DFT results

compound; space group; system; theory; remark; result
ordered GaTe0.5S0.5; -; point defect Sn_{Ga} (next to 1 Ga and 3 Te) in a sheet, substitution level 1/18; MS-PBEl; doubtful: it includes the strain energy of another functional's geometry; energy of substitution 1.4 eV
Al2CO; I-42d; (110) surface, 9.4 Å film; HSE06; -; "average nearest-neighbor distance 1.865 angstrom; extent of the slab's atomic coordinates along the surface normal 8.160 angstrom; minimum atomic pair distance r_min 1.766 angstrom"
Hf5Ru6Sn; Immm; -; PBEsol; -; K0 214 GPa
ScZrTi2P2; I4mm; -; HSE12s; -; calculated electronic band gap 0.0 eV